Calculated properties

We ran r2SCAN+rVV10 on r2SCAN geometries on cleavage through a sheet of C on N sites in the (10-10) plane of TaN in P-6m2 (WC-type structure, 2.95 C per nm² or 1 per 4 primitive cells of the plane, neutral cell, cut between atomic planes 1.70 Å apart, with N outermost on one side and Ta on the other) (remark: not checked against measurements; r2SCAN probably overstates the clean faces' magnetism; the clean faces are a reconstruction, which may need heat to form) and found that its change in relaxed work of separation per C atom (bulk-to-surface segregation energy, negative if embrittling) is 0.16 eV, its relative change in relaxed W_sep vs. the pure crystal is 1.6 % and its energy per unit cross-sectional area to cleave into two relaxed surfaces is 5.01 J/m².